Simulation summary

formula & symmetry & functional & overall share of the conduction edge's spins on one axis in HSE06 [%] & valley splitting of the valence edge in HSE06 [meV] & excess of the least direct gap over the band gap with spin-orbit coupling in HSE06 [eV] \\
\hline
GeSb2B6N6Te & P3 & HSE06 with spin-orbit coupling & 50 & 0.000 & 0.40 \\
Hg$_{2}$O & No. 152 & HSE06 with spin-orbit coupling & 98 & 1 & 0.89 \\